DFT results

We ran DFT-PBEsol on SrPbTi2O6 [#121] and found that its average ε_∞ is 7.500 and its n_avg (long-wavelength limit, mean over directions) is 2.739. As measured, Pb0.5Sr0.5TiO3 (alloy) has a refractive index of 2.27 (film, at 532 nm).
When CsKAgSbCl6 [#216] is calculated with DFT (r2SCAN), the average ε_∞ is 4.045, the n_avg (long-wavelength limit, mean over directions) is 2.011 and the linear birefringence (e-ray index minus o-ray index) is 0.000.
We ran DFT-PBEsol on NaAgAu2F8 [#97] and found that its average ε_∞ is 3.672 and its n_avg (long-wavelength limit, mean over directions) is 1.916.
When Y2Sc2InGa2N7 [Imm2] is calculated with DFT-PBEsol (remark: doubtful), the average ε_∞ is 9.973 and the n_avg (long-wavelength limit, mean over directions) is 3.158.
We ran DFT-PBE on Rb2Sn2O3 [R-3m] (remark: doubtful) and found that its average ε_∞ is 4.741 and its n_avg (long-wavelength limit, mean over directions) is 2.177.
When AlInO3 [#161] is calculated with DFT-PBEsol, the average ε_∞ is 4.213, the n_avg (long-wavelength limit, mean over directions) is 2.053 and the linear birefringence (e-ray index minus o-ray index) is -0.064.
We ran r2SCAN+D3(BJ) on Sc3InGa2N6 [#146] and found that its average ε_∞ is 6.165 and its n_avg (long-wavelength limit, mean over directions) is 2.483.
We ran DFT-PBEsol on ilmenite-type MgGeO3 and found that its average ε_∞ is 3.612, its n_avg (long-wavelength limit, mean over directions) is 1.901 and its linear birefringence (e-ray index minus o-ray index) is -0.093. In experiments on MgGeO3 (phase not stated), the refractive index is 1.741 (at 589 nm, least principal value).